{"formula": "Pd2Ge on β-Ga2O3 (100)", "xc": "r2SCAN with HSE06 band edges", "remark": "this method failed its lab check", "electron barrier [eV]": 0.70, "hole barrier [eV]": 3.48}
{"formula": "LaPt2 on AlGaN2 (000-1)", "xc": "r2SCAN with HSE06 band edges", "remark": "this method failed its lab check", "electron barrier [eV]": 2.68, "hole barrier [eV]": 1.50}
{"formula": "Ti3Pd5 on Ge(001)", "xc": "r2SCAN with HSE06 band edges", "remark": "this method failed its lab check", "electron barrier [eV]": 0.58, "hole barrier [eV]": 0.07}
{"formula": "RhGe on AlN (0001)", "xc": "r2SCAN with HSE06 band edges", "remark": "this method failed its lab check", "electron barrier [eV]": 2.47, "hole barrier [eV]": 3.14}